Simulation summary

A C atom (in C8H18N2Ni; bonded to 3 H and C; C-C 1.50 Å) of the adsorbed product of the step Si-H* + Ni(iPr-amd)2 → Si-Ni(iPr-amd)* + HiPr-amd (iPr-amd = N,N'-diisopropylacetamidinato) on H–Si(100)(2×1) with one Si–H bond per dimer atom (adsorbate coverage of 0.85 per nm²) was studied in r2SCAN+rVV10 (remark: the product may have lower forms), where its interatomic distance between bonded C and H atoms equals 1.09 Å and its vertical position with respect to the top non-H surface atom prior to adsorption equals 5.5 Å.